COOH(ads) → CO2(ads) + H(ads) on Si-terminated C54-phase TiSi2(111) by harmonic transition-state theory on r2SCAN+rVV10//rev-vdW-DF2 (remark: the same calculation in rev-vdW-DF2 missed its lab check on barriers) → log10 of the forward rate constant in s⁻¹ (200 °C) 5.4, log10 of the forward rate constant in s⁻¹ (300 °C) 6.8, log10 of the forward rate constant in s⁻¹ (400 °C) 7.8, log10 of the backward rate constant in s⁻¹ (300 °C, per site at unit coverages) 1.7
an intermediate of the gas-phase ligand exchange TiCl4 + Al(CH3)3 → Ti(CH3)Cl3 + Al(CH3)2Cl, singlet, with both the old and the new bonds by PBE0-D3(BJ)//ωB97X-D3(BJ) (remark: not checked against measurements) → enthalpy at 298 K relative to the separated reactants -37.1 kJ/mol
α-quartz silicon(IV) oxide (P3221), platinum-for-silicon substitution (Pt_Si), lowest-energy configuration for each charge state by DD-r2SCAN (remark: a doubtful state; the supercell may bias an open shell's anisotropy; depends on the cell's size; not checked against measurements) → slope of the formation energy with tensile biaxial strain in the (001) plane (charge -1, Fermi level at the valence band top) -124 meV/%, slope of the formation energy with tensile strain under uniaxial stress along [100] (charge -1, Fermi level at the valence band top, minimum over orientations) -87 meV/%, slope of the formation energy with tensile strain under uniaxial stress along [100] (charge -1, Fermi level at the valence band top, maximum over orientations) 5 meV/%
gas-phase reaction BCpMe2 → BCpMe + Me by a collision-limit estimate on ωB97M(2)//PBE0-D3(BJ) (remark: not checked against measurements) → log10 of an upper bound on the high-pressure rate constant in s⁻¹ (200 °C) -26.6, log10 of an upper bound on the high-pressure rate constant in s⁻¹ (300 °C) -18.7, log10 of an upper bound on the high-pressure rate constant in s⁻¹ (400 °C) -13.2
CdTe (cadmium(II) telluride) (F-43m), coherent twin boundary with (111) as the twin plane, rotational twin, εxx = εyy = +2% (x, y in the twin plane), one twin every 34 Å by HSE06 on r2SCAN geometries (remark: not checked against measurements; a shift away from the gap comes only from the repetition) → calculated band gap narrowing -0.011 eV, valence band edge relative to the perfect crystal's -0.005 eV, conduction band edge relative to the perfect crystal's 0.006 eV
TiNiSi-type LaPtSn (Pnma), r2SCAN structure, axes b < a < c by HSE06 hybrid DFT → ballistic conductance per area (across the (111) plane) 0.411 ×10¹⁵ S/m²
Sc replacing Al at the 180° (10-10) DW in wurtzite-phase AlN, inversion boundary IDB* with zigzag structure, defect with q = 0, periodic wall area 93 Å² per defect, wall moved without bending by r2SCAN+rVV10 (remark: not checked against measurements) → barrier for the wall to step through the defect (easier direction) 3.077 eV, barrier for the wall to step through the defect (harder direction) 3.199 eV, highest overall climb for the wall to pass the defect (easier direction) 3.190 eV, highest overall climb for the wall to pass the defect (harder direction) 3.203 eV, barrier for the same area of wall without the defect 3.109 eV
wurtzite AlN with Y on 16.7% of the cation sites, (0001) film at +3% biaxial strain, one quasi-random Al40Y8N48 cell by DFT (PBEsol) (remark: not checked against measurements) → lattice constant a 3.327 Å, lattice constant c 4.933 Å
reaction Mo(CH2CHCH2)* + H* → Mo* + CH3CHCH2* on Mo(110) by harmonic transition-state theory on RPBE//rev-vdW-DF2 → log10 of the forward rate constant in s⁻¹ (200 °C, per site at unit coverages) 1.5, log10 of the forward rate constant in s⁻¹ (300 °C, per site at unit coverages) 3.6, log10 of the forward rate constant in s⁻¹ (400 °C, per site at unit coverages) 5.1, log10 of the backward rate constant in s⁻¹ (300 °C, per site at unit coverages) 6.5
SiBr4 adsorption on Si(100)-2×1 with a single Cl on each atom of every dimer, adsorbed as the whole molecule, 0.85 per square nanometre by r2SCAN+rVV10 (remark: not checked against measurements) → adsorption energy (negative if bound) -0.34 eV
amorphous phase of In-Ga-Zn-O with 4:1:1 cation stoichiometry, O atom (bonded to 3 In; 2.94 Å from the defect) at an O vacancy (charge 0; the missing O was bonded to 4 In; nearest metals In at 1.6 Å, In at 2.0 Å, In at 2.2 Å, In at 2.6 Å and Ga at 3.7 Å) by HSE06 on r2SCAN geometries (remark: such values missed their lab check; a learned potential made the glass; it may ionize in a larger cell) → quadrupole coupling C_Q of ¹⁷O 5.26 MHz
β-gallium sesquioxide, nitrogen-for-oxygen substitution (N_O), O_3c site (two Ga_tet neighbors), charge 0, 1 unpaired spin, 1E20 defects/cc, directional avg. by r2SCAN + T-matrix and Boltzmann transport (remark: this method missed its lab check; leaves out scattering by the defect's spin or reorientation) → lattice thermal conductivity at 200 K 30.9 W/(m K), lattice thermal conductivity at 400 K 13.2 W/(m K), lattice thermal conductivity at 600 K 8.49 W/(m K)
RhCl2 adsorbed on Rh(111) precovered with 15.9 Si per nm², 1.01 nm² cell by RPBE//rev-vdW-DF2 (remark: the same calculation in rev-vdW-DF2 missed its lab check on clean surfaces; a bond is so stretched that an adsorbate may be little more than its pieces) → formation energy (against Rh(s), HCl(g) and H2(g)) -1.41 eV, change in adsorption energy from the clean surface (positive if weaker) -1.03 eV
non-polar orthorhombic (Pbcn) HfO2 with Pb on 9.38% of the cation sites and compensating vacancies on 4.69% of the O sites, stress-free, one quasi-random Hf29Pb3O61 cell by r2SCAN meta-GGA (remark: not checked against measurements) → shortest edge of the pseudocubic cell 4.944 Å, middle edge of the pseudocubic cell 5.246 Å, longest edge of the pseudocubic cell 5.715 Å
Al4NiLu (Cmcm), r2SCAN-relaxed structure, a < c < b by PBEsol + Boltzmann transport with a constant mean free path (remark: the same calculation in r2SCAN missed its lab check; so anisotropic that a polycrystal's value can lie far from the mean) → ordinary weak-field Hall coefficient at 295 K (negative if electron-like) (field along a) 2.90 ×10⁻¹⁰ m³/C, ordinary weak-field Hall coefficient at 295 K (negative if electron-like) (field along b) 2.13 ×10⁻¹⁰ m³/C, ordinary weak-field Hall coefficient at 295 K (negative if electron-like) (field along c) 1.89 ×10⁻¹⁰ m³/C, ordinary weak-field Hall coefficient at 295 K (negative if electron-like) (averaged over directions) 2.31 ×10⁻¹⁰ m³/C
O_i defect in an MIM stack, Mo(110)/a-Al2O3/Mo(110), separation of 2.1 Å from the electrode's top atomic plane facing interface 1, areal concentration 8.9×10¹³ cm⁻² by HSE06 hybrid DFT (remark: one site in one model) → number of Bader electrons that the electrode gains from the defect -0.61, Bader charge of the O atom -1.65 e
β-Mn-type Al2Mo3C, r²SCAN geometry by HSE06 + Boltzmann transport with a constant mean free path (remark: the same calculation in r2SCAN missed its lab check) → apparent carrier density from the size of the mean Hall coefficient at 295 K 0.615 ×10²² cm⁻³, Hall mobility at 295 K per nm of mean free path 4.35 cm²/(V s)
amorphous phase of In-Ga-Zn-O with 1:3:2 cation stoichiometry, Zn atom (bonded to 6 O; to 4 O without the defect; 3.99 Å from the defect) at an O vacancy (charge +2; the missing O was bonded to 3 Ga; nearest metals Ga at 1.7 Å, Ga at 1.9 Å, Zn at 3.1 Å, Zn at 3.3 Å and Ga at 3.4 Å) by LAK on r2SCAN geometries (remark: such values missed their lab check; a learned potential made the glass; includes a lasting rearrangement of the glass) → quadrupole coupling C_Q of ⁶⁷Zn 17.4 MHz
Cu (Fm-3m), solute In on the (100) surface, unreconstructed, with the step along [011], on the vicinal (9 -1 1) surface with terraces 11.4 Å wide, one In per 7.6 Å of step, with In attached to the step as an adatom by DFT (PBEsol) → height above the unrelaxed step edge 0.23 Å, offset from the unrelaxed step edge towards the lower terrace 2.55 Å, shortest In-Cu distance 2.65 Å
layered hexagonal (held flat) GaN with In on 25% of the cation sites, stress-free, one quasi-random Ga36In12N48 cell by r2SCAN+rVV10 (remark: not checked against measurements) → lattice constant a 3.403 Å, lattice constant c 4.794 Å
surface reaction IrO(CH2CHCH2)_ads → Ir(CH2CHCH2)_ads + O_ads on single-crystal Ir(111) by harmonic transition-state theory on rev-vdW-DF2 (remark: this method missed its lab check on barriers) → log10 of the forward rate constant in s⁻¹ (200 °C) 8.5, log10 of the forward rate constant in s⁻¹ (300 °C) 9.3, log10 of the forward rate constant in s⁻¹ (400 °C) 9.9, log10 of the backward rate constant in s⁻¹ (300 °C, per site at unit coverages) 7.5
HfO2 (hafnium(IV) oxide), primary O recoil, baddeleyite structure, monoclinic angle β = 99°, a < b < c, 0 K, cell size 192 atoms, knock-on atom 4-coordinated by hafnium, initial kinetic energy 24.8 eV, directed about 3° from [010] and 48° from one of its outward bond vectors, recoil axis offset 0.4 Å from the oxygen atom 2.7 Å ahead, single simulation by r2SCAN meta-GGA (remark: not checked against measurements) → energy stored in the relaxed damage 4.92 eV
ZnInGaO4 (R3m), B on In's site, ordered model, neutral, B relaxed off the site, like an interstitial beside a vacancy, 1e20 defects/cm³, averaged over directions by r2SCAN + T-matrix and Boltzmann transport (remark: this method missed its lab check; the real, disordered material conducts heat much less well; probably a little high, from the phonon mesh) → reduction of the lattice thermal conductivity at 300 K 30 %, added thermal resistivity at 300 K 17 m K/kW
hexagonal lanthanum sesquioxide, germanium-for-lanthanum substitution (Ge_La), lowest-energy configuration for each charge state by HSE06 hybrid DFT (remark: not checked against measurements) → transition level above the valence band top at a hydrostatic volume change of -1.5% (-1/-3) 4.603 eV, transition level above the valence band top at a hydrostatic volume change of +1.5% (-1/-3) 4.486 eV, transition level above the valence band top at -2% biaxial strain in the (001) plane (-1/-3) 4.819 eV, transition level above the valence band top at +2% biaxial strain in the (001) plane (-1/-3) 4.159 eV, transition level above the valence band top at -1% strain under uniaxial stress along [100] in the most favourable orientation (-1/-3) 4.526 eV, transition level above the valence band top at +1% strain under uniaxial stress along [100] in the most favourable orientation (-1/-3) 4.501 eV